Calculated properties

[rev-vdW-DF2] surface dissociation step Si2Cl6(ad) → 2 SiCl3(ad) on CoSi2(110), Co/Si termination (remark: DFT didn't follow the whole path): r‡(Si–Si), breaking bond = 2.40 angstrom, absolute value of the transition-state imaginary frequency, frozen slab = 22 1/cm, total net Bader charge of the adsorbed species in the TS geometry = -0.32 e, ΔZPE‡ (forward) = -0.02 eV
[rev-vdW-DF2] the reaction Si2Cl6* → 2 SiCl3* on Ni-terminated δ-Ni2Si(100) (axes b < a < c) precovered with 1.9 CH2CHCH2 per nm², 1.05 nm² cell (remark: the barrier may be too high, as the path starts above the reactants' lowest state; the layer rearranges into a higher form than its reference, and a lower one may exist): r‡(Si–Si), breaking bond = 3.46 angstrom, absolute value of the transition-state imaginary frequency, frozen slab = 24 1/cm, total net Bader charge of the adsorbed species in the TS geometry = -1.14 e, ΔZPE‡ (forward) = -0.08 eV